the reaction C2H4* + O* → CH2CH* + OH* on Ir(111) by r2SCAN+rVV10//rev-vdW-DF2 (remark: the same calculation in rev-vdW-DF2 missed its lab check) → Ea relative to separately adsorbed reactants 1.34 eV
the reaction H2O* + F* → HF* + OH* on Mo(110) precovered with 10.7 F per nm², 1.12 nm² cell by r2SCAN+rVV10//rev-vdW-DF2 (remark: the same calculation in rev-vdW-DF2 missed its lab check on clean surfaces' barriers; the layer rearranges into a higher form than its reference, and a lower one may exist; the layer has a lower arrangement that the search missed) → Ea relative to separately adsorbed reactants 0.86 eV
Ru(OH)* + H* -> Ru* + H2O* on ruthenium(0001) by rev-vdW-DF2 (remark: this method missed its lab check; the saddle is only one stage's, and another may be higher; DFT didn't follow the whole path) → Ea relative to separately adsorbed reactants 1.50 eV
the reaction acac* + N2H4* → Hacac* + NH2NH* on Rh(111), Hacac: acetylacetone (enol), acac: acetylacetonate by rev-vdW-DF2 (remark: this method missed its lab check; a lower minimum lies just before the saddle) → Ea relative to separately adsorbed reactants 0.26 eV
c-[CH(O)CH2CHCHCHCHCH2CH]* + O* → c-[C(O)CH2CHCHCHCHCH2CH]* + OH* on Cu(111) by RPBE//rev-vdW-DF2 → Ea relative to separately adsorbed reactants 0.78 eV